{"formula": "wz-AlN with a cation-site La concentration of 16.7%", "case": "(0001) film, -2% epitaxial strain, one Al₄₀La₈N₄₈ SQS supercell, single-domain state", "xc": "r2SCAN+rVV10", "remark": "not checked against measurements", "elastic constant C11 [GPa]": 307, "elastic constant C12 [GPa]": 157, "elastic constant C13 [GPa]": 111, "elastic constant C33 [GPa]": 339, "elastic constant C44 [GPa]": 74}
{"formula": "dissociation of adsorbed SiHBr₃ into SiBr₃* and H* on Si-terminated t-MoSi₂(112) (tetragonal)", "xc": "RPBE//rev-vdW-DF2", "remark": "the reactant is unbound in this method, so this means little", "activation barrier from the adsorbed reactant [eV]": 0.56}
{"formula": "HfSiO4", "sg": "I41/amd", "case": "interstitial H, charge -1, atom: Hf with 8 O at 2.11 to 2.28 Å, 4.1 Å from the defect", "xc": "PBEsol ΔSCF on r2SCAN geometries", "remark": "such values missed their lab check, which had only other elements; the frozen core may make Hf's shifts 10 to 20% too large", "core-level Hf 4f binding-energy shift (relative to the perfect crystal) [eV]": -0.53}
{"formula": "chlorine-on-oxygen substitutional defect in amorphous indium-gallium-zinc oxide (In:Ga:Zn molar ratio of 1:2:1)", "case": "oxygen position formerly bound to gallium at 1.84 and 1.93 Å, indium at 2.10 Å and zinc at 2.30 Å, Fermi level at the bottom of the conduction band, relative to half a molecule each of Cl₂ and O₂", "xc": "HISS", "remark": "a learned potential made the glass; not checked against measurements; one site in one model; includes a lasting rearrangement of the glass", "formation energy (charge +1) [eV]": 2.64}
{"formula": "argutite (GeO₂)", "case": "O-site N", "xc": "r2SCAN with HSE06 band edges", "remark": "the host's gap may be too narrow; this method missed its lab check", "transition level above valence band (0/-1) [eV]": 2.39, "transition level below conduction band (0/-1) [eV]": 1.37}
{"formula": "gas-phase reaction MoCl₄ + HCOOH → Mo(HCOO)Cl₃ + HCl", "xc": "ωB97X-D3(BJ)", "Mo-O distance (new bond in the first product) [Å]": 1.99, "Mo-O Mayer bond order (new bond in the first product)": 1.08, "Hirshfeld charge on the Mo in the first product [e]": 0.67, "H-Cl distance (new bond in the second product) [Å]": 1.28, "H-Cl Mayer bond order (new bond in the second product)": 0.99}
{"formula": "the gas-phase ion-pair formation e⁻ + WFCl5 → WCl5⁺ + F⁻ + e⁻", "xc": "r2SCAN-D4//ωB97X-D3(BJ)", "remark": "not checked against measurements", "thermochemical threshold energy at 0 K [eV]": 9.19}
{"formula": "the gas-phase dissociative electron attachment e⁻ + TeOCl → TeO⁻ + Cl", "xc": "PBE0-D3(BJ)//ωB97X-D3(BJ)", "remark": "not checked against measurements", "thermochemical threshold energy at 0 K [eV]": 0.91}